First-principles data

| formula | system | method | shortest Zr-Ni distance from the solute [Å] | shortest Zr-Al distance from the solute [Å] | Bader charge of the Zr solute [e] | Voronoi volume of the Zr solute [Å³] |
|---|---|---|---|---|---|---|
| Zr substituting for Ni at the Σ3 (111)[1-10] symmetric tilt grain boundary in NiAl with the CsCl structure | most favorable segregation site, 1 solute per 0.57 nm² | r²SCAN | 2.59 | 2.69 | 1.15 | 14.3 |